When a free-standing (010) slab, 2.25 nm thick, of TiSi$_{2}$ (titanium disilicide) (Cmcm) (16 atomic layers thick, terminated on each side by Si 1.99 Å above the next Ti plane before relaxation, current in the [100] direction at 300 K) is calculated with r²SCAN (remark: not checked against measurements), the conductance per unit width in the ballistic limit (Fermi energy shifted by -0.2 eV) is 13.2 G₀/nm, the conductance per unit width in the ballistic limit (Fermi energy shifted by -0.1 eV) is 12.3 G₀/nm, the conductance per unit width in the ballistic limit (Fermi energy shifted by +0.1 eV) is 12.2 G₀/nm and the conductance per unit width in the ballistic limit (Fermi energy shifted by +0.2 eV) is 11.5 G₀/nm.
We ran DD-PBE0 on r²SCAN geometries on one extra Sn atom in carbon-doped silicon oxide (SiCOH) with a 1:3 methyl-to-Si ratio (total charge +2, E$_{F}$ halfway between the band edges, sample mean over cells with the metal at each cell's lowest-energy site) (remark: not checked against measurements; the glass is a bond-switching model) and found that its solution energy referenced to the isolated Sn atom is -0.24 eV.
We ran r²SCAN on Cu on Zn's site next to Na on Zn's site in wurtzite ZnO (P63mc) (in its lowest form at each charge) (remark: not checked against measurements) and found that its defect relaxation volume in charge state -1 at E$_{F}$ = E$_{VBM}$ is 3.5 Å^3, its trace of the relaxation volume tensor for q = -1, E$_{F}$ at the CBM is 1.8 Å^3, its strain derivative of the defect formation energy, dE_f/dε, for biaxial tension in the (001) plane, q = -1, E$_{F}$ at the VBM is -30 meV/%, its lowest slope of formation energy vs. tensile strain among defect orientations, uniaxial stress along [100], charge -1, Fermi level at the valence band maximum is -18 meV/% and its maximum strain derivative of the defect formation energy over orientations, uniaxial tension along [100], charge state -1, Fermi level at the VBM is -3 meV/%.
When Li incorporated on the B sublattice (LiB) in zinc-blende boron phosphide (F-43m) is calculated with r²SCAN (remark: the spin is unsure), the no. of unpaired e⁻ (charge +1) is 1, the no. of unpaired e⁻ (charge -1) is 1, the no. of unpaired e⁻ (charge -2) is 0.0, the μ_Li in the PAW sphere at defect charge state q = +1 is 0.02 Bohr magnetons and the μ_Li in the PAW sphere at defect charge state q = -1 is 0.06 Bohr magnetons.
We ran HISS on O-site F in amorphous In-Ga mixed oxide ([In]:[Ga] = 2:1) (fourfold oxygen site, In–O bonds of 2.12, 2.15, 2.24 and 2.26 Å before substitution, ε$_{F}$ at the CBM, ½F$_{2}$ and ½O$_{2}$ as references) (remark: a learned potential made the glass; not checked against measurements; one site in one model; it settled at another place or with other bonds; includes a lasting rearrangement of the glass) and found that its E$_{f}$ (q = +1) is -1.27 eV.
When aqueous-phase oxidation by H$_{2}$O$_{2}$ of the Si-H bond in silicon modeled as a Si(SiH$_{3}$)$_{3}$-H cluster (1 further explicit water, etchant at 1 mol/L, an alternative to the lowest path found, one-step oxidation) is calculated with ωB97M-V/C-PCM//B3LYP-D4 (remark: this method missed its lab check; a closed shell was kept, though an open one is lower; probably too high, as this functional overestimates saddles with a long O-O bond), the largest free energy barrier at 25 °C measured from the reactants or any preceding minimum is 192.7 kJ/mol.
We ran RPBE ΔSCF on r²SCAN+rVV10 geometries on a Cl atom (bonded to 3 Pt of the surface; one of 2 alike) of the adsorbed product of the step TiCl3* → TiCl2* + Cl* (earlier: TiCl4 dissociates at its bond to Cl) on pristine platinum (111) substrate (adsorbed at a surface density of 0.94 × 10¹⁴ per cm²) (remark: not checked against measurements; the program warned about the relaxation's electronic state; the product may have lower forms) and found that its Cl 2p3/2 binding energy shift relative to Cl bonded to Ti in gas-phase TiCl$_{4}$ (work function of the adsorbate-free surface added) is -1.98 eV.
When the gas-phase ion-pair formation e⁻ + NbF4(NEtMe) → NbF4⁻ + NEtMe⁺ (rearranged) + e⁻ is calculated with r²SCAN-D4//ωB97X-D3(BJ) (remark: not checked against measurements), the thermodynamic threshold (T = 0 K) is 7.11 eV.
We ran HSE on Cd incorporated on the Sb sublattice (CdSb) in orthorhombic antimony selenide (Wyckoff position 4c, coordinated by 6 Se at an average distance of 2.95 Å) and found that its d$_{NN}$(Cd–Se) at q = +1 is 2.66 Å, its displacement of Cd from the lattice site in charge state +1 is 0.80 Å, its d$_{NN}$(Cd–Se) at q = -1 is 2.67 Å and its displacement of Cd from the lattice site in charge state -1 is 0.62 Å.
We ran r²SCAN on an In atom (bonded to 4 O; 3.08 Å from the defect) at an O vacancy (charge 0; the missing O was bonded to 2 In and 1 Ga; nearest metals In at 1.6 Å, Ga at 1.7 Å, In at 2.2 Å, In at 3.1 Å and Zn at 3.5 Å) in a-In–Ga–Zn–O with cation ratio In:Ga:Zn = 3:1:1 (remark: such values missed their lab check, which had only other elements; a learned potential made the glass) and found that its ¹¹⁵In quadrupolar coupling constant C_Q is 204 MHz and its asymmetry η$_{Q}$ of the quadrupole coupling tensor is 0.26.
When an O atom (bonded to 3 Ga; 2.77 Å from the defect) at an O vacancy (charge 0; the missing O was bonded to 3 Ga; nearest metals Ga at 1.4 Å, Ga at 1.6 Å, Ga at 2.3 Å, In at 3.2 Å and In at 3.7 Å) in amorphous In-Ga oxide (In:Ga = 1:2) is calculated with r²SCAN (remark: such values missed their lab check; a learned potential made the glass; includes a lasting rearrangement of the glass), the oxygen-17 quadrupolar coupling C_Q is 6.34 MHz and the asymmetry η$_{Q}$ of the quadrupole coupling tensor is 0.15.
We ran r²SCAN ΔSCF on r²SCAN+rVV10 geometries on a surface W atom (bonded to O, H and 10 W; 1.2 Å below the adsorbate-free surface's top heavy atom) beside the adsorbed product of the step MeOH → OMe* + H* (MeOH dissociates at a bond to H) on W(110)-(2×1) with 0.5 ML of O in threefold hollow sites (adsorbed at a surface density of 0.88 × 10¹⁴ per cm²) (remark: its lab check passed, but had no case like this; the product may have lower forms) and found that its binding energy of the W 4f7/2 photoemission line (zero at the Fermi level, calibrated using one measured line) is 31.59 eV, its W 4f7/2 core-level shift with respect to the substrate line is 0.20 eV, its W 4f7/2 CLS in the initial-state approximation, relative to the substrate peak is 0.33 eV and its final-state component of the W 4f7/2 CLS (referenced to the substrate line) is -0.13 eV.
We ran optB88-vdW//rev-vdW-DF2 on the reaction Ir(hfac)(CO)2* → Ir(CO)2* + hfac* on Ir(111) precovered with 7.4 Si per nm² (1.61 nm² cell, hfac: hexafluoroacetylacetonate) (remark: the same calculation in rev-vdW-DF2 missed its lab check on clean surfaces' barriers; only an estimate, as no saddle converged; the clean surface's value is doubtful) and found that its transition-state destabilisation relative to the clean surface, both energies referenced to the gas (positive = less stable) is 0.09 eV.
We ran r²SCAN on r²SCAN+rVV10 geometries on one triplet O2 molecule in amorphous-phase Al$_{2}$O$_{3}$ (bottleneck of one cell, d(center–nearest atom) = 1.27 Å in the unperturbed host, guest–host d$_{min}$ = 2.14 Å for O···O) (remark: not checked against measurements; a learned potential made the glass; bonds of the glass change; the search can miss sites where the gas takes an electron or reacts; for the intact gas, which may also react with the glass; the gas only turns or shifts at the saddle; the gas is partly an ion, which semilocal DFT favours; the barrier is only a lower bound for its path; a lower path may be missing) and found that its permeation energy barrier ΔE$_{perm}$ (top of the easiest pathway through the glass, with the free gas as zero) is 5.10 eV and its diffusion activation energy E$_{D}$ (maximum along the most favourable pathway through the glass, measured from the most stable site) is 4.35 eV.
When Rh migration by the interstitial mechanism in MoSi2 (I4/mmm) is calculated with r²SCAN, the Bader charge of Rh in the lowest-energy configuration is -2.70 e, the magnetic moment of the rhodium atom in the minimum-energy configuration is 0 Bohr magnetons, the relaxation volume in the lowest-energy state is 25.6 Å^3, the shortest Rh-Si distance in the lowest-energy state is 2.14 Å and the shortest Rh-Mo distance in the lowest-energy state is 2.66 Å.
We ran r²SCAN+rVV10//rev-vdW-DF2 on the decomposition of Ni(CO)$_{4}$* to Ni(CO)$_{3}$* + CO* on Si-terminated NiSi$_{2}$(111) with an overlayer of 15.6 Si atoms nm⁻² (1.15 nm² of surface per periodic cell) (remark: this method puts whole depositions too far uphill) and found that its energy of reaction with all species adsorbed separately is 0.10 eV.
We ran r²SCAN on Ni diffusion along the coincidence interface of Rh(111) with Al-terminated α-Al2O3(0001) (matched at 3:1 surface cells, rotated by 30°, Al2O3 strained by -2.2% and -2.2%) (remark: this method missed its lab check; an idealized interface; the cell's two interfaces act on each other across the thin layer) and found that its segregation energy relative to the most stable site in bulk Rh (negative = favourable) is -0.26 eV.
When the reaction SiH(NMe2)3 → SiH(NMe2)2* + NMe2* (dissociative adsorption) on SiO$_{2}$(0001) (α-quartz, bare, siloxane termination) (calculated in a cell of 1.44 square nanometers) is calculated with rev-vdW-DF2//r²SCAN+rVV10 (remark: not checked against measurements; another bond may react more easily; may be largely strain), the ΔE from reactants at infinite separation to product is 2.81 eV.
When gaseous RhCp(C2H4)(CO) (name: carbonyl(cyclopentadienyl)(ethylene)rhodium) is calculated with G0W0@ωB97X-D3(BJ)//ωB97X-D3(BJ) (remark: not checked against measurements), the vertical ionization energy from occupied level 19 (counted from the HOMO, degenerate levels as one) is 18.4 eV, the vertical ionization energy from occupied level 20 (counted from the HOMO, degenerate levels as one) is 19.2 eV, the vertical ionization energy from occupied level 21 (counted from the HOMO, degenerate levels as one) is 22.7 eV, the vertical ionization energy from occupied level 22 (counted from the HOMO, degenerate levels as one) is 23.9 eV, the vertical ionization energy from occupied level 23 (counted from the HOMO, degenerate levels as one) is 27.2 eV and the vertical ionization energy from occupied level 24 (counted from the HOMO, degenerate levels as one) is 34.1 eV.
When the band of the symmetric Hf-N stretch of NH2 bonded to Hf (one mode per cell) at the reacting site after the step N-Hf(NH2)(NEtMe)2* + NH3 → N-Hf(NH2)2(NEtMe)* + HNEtMe (earlier: Hf(NEtMe)4 binds at N-H and loses NEtMe as HNEtMe, then NH3 replaces the grafted group's NEtMe with NH2, releasing HNEtMe) on β-Si$_{3}$N$_{4}$(0001) with 6.0 NH$_{2}$/nm² and 6.0 NH/nm² (cell covering 1.5 square nanometres) is calculated with rev-vdW-DF2 (remark: such values missed their lab check in r2SCAN+rVV10; the product may have lower forms; less sure, as it couples to atoms that were held), the ω$_{harm}$ is 579 cm-1.
We ran HSE on the F-decorated V_O near the interface of HfO$_{2}$/SiO$_{2}$/Si(001), model 2 (depth 0.0 Å in the Si, upper (001) face against SiO$_{2}$, interface 1) (remark: one site in one model; not checked against measurements) and found that its energy released on binding a free F atom, with the defect in charge state 0 both before and after is 3.83 eV, its binding energy relative to an isolated F atom with the Fermi level at the Si valence band maximum (positive = bound) is 4.86 eV, its BE relative to gas-phase atomic F (E$_{F}$ = (E$_{C}$ + E$_{V}$)/2 of Si, positive = favorable binding) is 4.30 eV and its E$_{b}$ vs. free F atom (E$_{F}$ = E$_{C}$ of Si, positive if bound) is 4.35 eV.
When an O atom (neighbours Ga at 1.88 Å (which has 4 O), Ga at 2.01 Å (5 O), In at 2.13 Å (5 O), In at 2.45 Å (5 O); 3.39 Å from the defect) at an O vacancy (charge 0; the missing O was bonded to 1 In, 1 Ga and 2 Zn; nearest metals In at 1.7 Å, Zn at 1.9 Å, Zn at 2.2 Å, Ga at 2.6 Å and In at 3.6 Å) in a-In–Ga–Zn–O with cation ratio In:Ga:Zn = 3:2:1 is calculated with LAK with a full core hole on r²SCAN geometries (remark: such values missed their lab check; a learned potential made the glass; includes a lasting rearrangement of the glass), the E$_{onset}$(with defect) − E$_{onset}$(without defect) for the same atom's O K-edge absorption is -0.15 eV and the shift in the center of gravity of the O K-edge absorption relative to the same atom without the defect is 0.20 eV.
We ran rev-vdW-DF2//r²SCAN+rVV10 on the etch step (*N)2(*NH)GaF → the surface without it + GaF(g) (GaF leaving; once the site has reacted with 1 HF) on (10-10) face of GaN with no preadsorbed species (computational cell spanning 0.99 nm² in the surface plane) (remark: not checked against measurements; it's only for a move to another site) and found that its energy change to the adsorbed products prior to desorption is 3.26 eV.
We ran ωB97X-D3(BJ) on the gas-phase ligand exchange SiF4 + AlI3 → SiF3I + AlFI2 and found that its 298 K reaction entropy at 1 bar is 27.1 J/(mol K) and its ZPE contribution to the enthalpy of reaction is -1.7 kJ/mol.